Calculated properties

Calculations on Ni5Cu in P-6m2 ((0001) plane strained biaxially by +0.75%) with SevenNet-l3i5 (machine-learned potential) yield a V/N of 11 Å³ per atom.
Calculations on CoNi5 in C2/m with DFT-PBEsol yield a magnetization M of 0.8 Bohr magnetons per atom.
With r²SCAN+D3(BJ), we obtain for HfTaW6S12Se4 in Imm2 a d_max from Se to its first coordination shell of 2.595 Å.
With r²SCAN+rVV10, we obtain for Pb2HgO2Cl2 in C2/m a V/N of 22 Å³ per atom.
With BEEF-vdW, we obtain for Pb3SeTe2 in I4/mmm (under an applied pressure of 3 GPa) a V/N of 32 Å³ per atom.
Calculations on NbSi2C3 in P3m1 (at 9 GPa) with MS2 yield a DOS near E_F (about ±0.4 eV) of 0.216 states/eV per atom.
Calculations on TiSnS2Se2 in Cm (-1.6% uniaxial deformation along [010]) with HSE06+D3(BJ) yield a V/N of 21 Å³ per atom.
Calculations on BeHg3STe3 in Amm2 with hybrid DFT (HSE06) yield a m_e* of 0.06 m0.